First-principles data

* BiMgO5As(010) surface (space group P-1), O-terminated, with As beneath, from the bulk band edges: HSE06 electron affinity 3.7 eV
* Ru2Gd5O12(100) surface (space group C2/m), terminated by 2 Gd, with 2 O beneath, from the bulk band edges: r²SCAN electron affinity 2.2 eV
* Ba2CaMoO6 (space group Fm-3m), (100) surface, ending in O over 2 Ba, from the bulk band edges: r²SCAN electron affinity 2.2 eV
* Ag3VSe3S (space group R3m), (0001) surface, ending in 3 Ag over S, from the bulk band edges: HSE06 electron affinity 5.0 eV